Computed values

With DFT (r2SCAN), we obtain for Al₉BaSr₄ [R3̄m] an ε″ (interband, 3 eV) of 14 and an ε″ (interband, 5 eV) of 4.6.
Calculations on Sc2MnCo5B2 [P4/mbm] with DFT (r2SCAN) yield a stiffness matrix element C11 of 313 GPa, a stiffness matrix element C12 of 106 GPa, a stiffness matrix element C13 of 103 GPa, a stiffness matrix element C33 of 308 GPa, a stiffness matrix element C44 of 130 GPa and a stiffness matrix element C66 of 117 GPa.